Simulation summary

ordered PtGeTe₀.₅S₀.₅ (No. 4) was studied in r2SCAN+SOC, where its directionally averaged hole effective mass (harmonic mean) equals 0.231 m_e and its energy of mixing ΔE_mix (reference states: PtGeTe and PtGeS, both in space group P213) equals 66.07 meV/atom.
Within r2SCAN, Cu2AlGaCl8 (C2) (remark: doubtful) is found to have a directionally averaged hole effective mass (harmonic mean) of 5.266 m_e.
Within LDA, Ag₂ZnGeS₄ (No. 121) is found to have a directionally averaged hole effective mass (harmonic mean) of 0.226 m_e.
Within PBEsol, KLaO₂ (No. 166) (remark: doubtful) is found to have a directionally averaged hole effective mass (harmonic mean) of 1.469 m_e.
Within r2SCAN, yttrium tantalate (No. 36) (remark: doubtful) is found to have a directionally averaged hole effective mass (harmonic mean) of 2.113 m_e.
ordered Na₀.₅Li₀.₅BeP (No. 164) was studied in TASK, where its directionally averaged hole effective mass (harmonic mean) equals 0.429 m_e.
NaMgTeI (No. 156) was studied in HSE06 (remark: doubtful), where its directionally averaged hole effective mass (harmonic mean) equals 0.475 m_e.
Pb₄F₄I₃Br (No. 107) was studied in r2SCAN+rVV10, where its directionally averaged hole effective mass (harmonic mean) equals 0.804 m_e.
LiLuC2O6 (R-3) was studied in rMS-RPBEl (remark: doubtful), where its directionally averaged hole effective mass (harmonic mean) equals 2.348 m_e.
Within r2SCAN+SOC, Y₃GaAlSb₅ (No. 160) is found to have a directionally averaged hole effective mass (harmonic mean) of 0.125 m_e.
Ag₃TlBi₂O₆ (No. 12) was studied in HSE06, where its directionally averaged hole effective mass (harmonic mean) equals 1.665 m_e and its highest phonon frequency at q = 0 for the cell used in the calculation equals 552.4 1/cm.
Rb3NbSe4 (I-43m) was studied in r2SCAN-L, where its directionally averaged hole effective mass (harmonic mean) equals 1.332 m_e.